First-principles data

compound & system & functional & remark & result \\
\hline
amorphous In-Zn oxide (In:Zn = 5:1) & O atom (bonded to 4 In at 2.12 to 2.26 Å), defect-free, quenched sample 4 & r2SCAN & such values missed their lab check; a learned potential made the glass & quadrupole coupling C_Q of ¹⁷O 2.10 MHz; field-gradient asymmetry η 0.68 \\
β-Si3N4 & Pd_{Si}, charge -1, spin 3/2, about Cs symmetry, nucleus: Pd with 4 N at 1.95 to 2.03 Å, part of the defect and with the most spin & r2SCAN on HSE06 geometries & transition-metal guests' couplings missed their lab check; the ground state is unsure; the orbital term is left out, and may be large & axial ¹⁰⁵Pd hyperfine coupling b (A∥ = a + 2b) -5.90 MHz \\